{"formula": "antimonselite (antimony(III) selenide)", "case": "Ir substituting for Sb, 4c site, 6-fold coordinated by selenium, average site–Se distance 2.95 Å", "xc": "HSE06", "remark": "this charge state isn't settled", "distance from the Ir atom to its nearest neighbour, Se (charge +4) [Å]": 2.42, "displacement of the Ir atom from the lattice site (charge +4) [Å]": 1.10, "distance from the Ir atom to its nearest neighbour, Se (charge +3) [Å]": 2.43, "displacement of the Ir atom from the lattice site (charge +3) [Å]": 1.08, "distance from the Ir atom to its nearest neighbour, Se (charge +2) [Å]": 2.44, "displacement of the Ir atom from the lattice site (charge +2) [Å]": 1.15}